amorphous InGaZnO4, In atom (bonded to 6 O; 3.38 Å from the defect) at an O vacancy holding one H (charge +1; as H on metal; the missing O was bonded to 1 In, 1 Ga and 1 Zn; nearest metals In at 1.9 Å, Ga at 2.3 Å, Zn at 2.4 Å, In at 2.8 Å and In at 3.4 Å) by r²SCAN (remark: not checked against measurements; a learned potential made the glass; without the cell's charged background, about 0.2 eV higher per unit of positive charge; with the core hole its sign may differ) -> initial-state In 1s core-level shift (CLS) from the mean In binding energy in the defect-free film -0.02 eV, initial-state chemical shift of the In 1s XPS binding energy from the same atom's defect-free value 0.18 eV